First-principles data

| crystal | symmetry | system | theory | remark | result |
|---|---|---|---|---|---|
| tetragonal TaRhCoZn | I-4m2 | (100) surface plane, 8.0-Å-thick slab | HSE12+SOC | doubtful: it includes the strain energy of another functional's geometry | surface energy 2.71 J m-2 |
| hexagonal SrNi2Ge | P6_3/mmc | neutral Sr self-interstitial (Sr_i), 32-site supercell | OFR2 | - | density of electronic states g(E) within roughly 0.4 eV on either side of the Fermi level 0.647 states/eV per atom |
| MnAl3 | P42/mnm | (100) surface, 12.4 Å film | HSE06 hybrid DFT | doubtful: it includes the strain energy of another functional's geometry | surface energy 1.12 J m-2 |
| Nb2WMoS8 | Pm | Sb substituting for Nb (site 1 of 2), 1 in 4 | r2SCAN+D3(BJ) | - | density of electronic states g(E) within roughly 0.4 eV on either side of the Fermi level 0.338 states/eV per atom |
| monoclinic Ta2PdSe6 | C2/m | neutral Ta antisite on the Pd site (Ta_Pd), 45-atom supercell, elemental reference states | vdW-DF-C09 | doubtful: it includes the strain energy of another functional's geometry | ΔE_f 0.51 eV |
| C15 ScIr2 | - | Hf substitutional on Sc (Hf_Sc), 1 out of 8 | PET-MAD-S 1.6 (machine-learned potential) | - | substitution energy E_sub 0.27 eV |
| Sr3Rh4Zn2 | - | (001)-cut slab, thickness t ≈ 8 Å (ordered-cell indices), Pd substitution at the outermost Rh sites | r2SCAN meta-GGA | - | theoretical band gap 0.00 eV |
| monoclinic Ca4PdIn | C2/c | (001) surface plane, 11.2-Å-thick slab | r2SCAN+SOC | - | density of electronic states g(E) within roughly 0.2 eV on either side of the Fermi level 0.559 states/eV per atom |
| Pt4NiCu4 | - | (001)-cut slab, thickness t ≈ 7 Å (ordered-cell indices), Au substitution at the outermost Cu sites | LDA (VWN) | doubtful | density of electronic states g(E) within roughly 0.2 eV on either side of the Fermi level 0.990 states/eV per atom |
| trigonal Mg2Zr4CN | P-3m1 | neutral Mg self-interstitial (Mg_i), 32-site supercell | DFT-LDA | - | density of electronic states g(E) within roughly 0.4 eV on either side of the Fermi level 0.625 states/eV per atom |
| tetragonal MgY3Ir2 | P4/mmm | - | HSE03 | - | density of electronic states g(E) within roughly 0.2 eV on either side of the Fermi level 0.511 states/eV per atom |
| Ti5Hf2C2N5 | C2/m | neutral Hf vacancy, 42-atom cell, from the pure elements | r2SCAN+SOC | doubtful: it includes the strain energy of another functional's geometry | ΔE_f 4.28 eV |
| hexagonal Na3Ba3AsSb2 | P-62m | (10-10) surface plane, 21.6-Å-thick slab | optB86b-vdW | - | conduction band minimum below the vacuum level 2.55 eV |
| cubic TaIr7 | Fm-3m | neutral Ta antisite on the Ir site (Ta_Ir) (next to 12 Ir), 32-site supercell | OFR2 | - | density of electronic states g(E) within roughly 0.4 eV on either side of the Fermi level 0.757 states/eV per atom |
| rhombohedral LaZnSbS | R-3m | - | HSE06 hybrid DFT | - | theoretical widest gap in the density of states around E_F 0.327 eV; theoretical HOMO-LUMO gap 0.327 eV |
| tetragonal Ga5Al2PAs6 | I-4m2 | neutral P antisite on the As site (P_As) (site 2 of 3), 28-site supercell | PBE0 | - | theoretical widest gap in the density of states around E_F 2.383 eV; theoretical HOMO-LUMO gap 2.383 eV |
| cubic PdAl2 | Fm-3m | Co substitutional on Pd (Co_Pd), 1 out of 8 | r2SCAN+rVV10 | - | density of electronic states g(E) within roughly 0.4 eV on either side of the Fermi level 0.404 states/eV per atom |
| hexagonal ordered Ta0.5Nb1.5CN | P-6m2 | - | r2SCAN meta-GGA | - | E_form -0.97 eV atom⁻¹ |
| Rh4NiPt3Ge4 | P-43m | - | PET-OMat-S (machine-learned potential) | - | bulk modulus 179 GPa |
| triclinic Cu2ZnSiTe2Se2 | P1 | - | DFT-LDA | doubtful: it includes the strain energy of another functional's geometry | E_form -0.12 eV atom⁻¹ |
| triclinic BaNi3Ga2 | P-1 | (100) surface plane, 8.2-Å-thick slab | HSE06 hybrid DFT | - | theoretical band gap 0.00 eV |
| rhombohedral Pd2AuSi4 | R-3m | (10-11) surface plane, 10.0-Å-thick slab | rev-vdW-DF2 | - | vacuum work function 4.92 eV |
| monoclinic IrSnSe4 | C2/m | two-dimensional (2D) nanosheet, 1L | HSE06+D3(BJ) | doubtful: it includes the strain energy of another functional's geometry | E_form -0.19 eV atom⁻¹ |
| tetragonal Ti4NO | I4_1md | - | GGA-PBEsol | - | E_form -1.70 eV atom⁻¹ |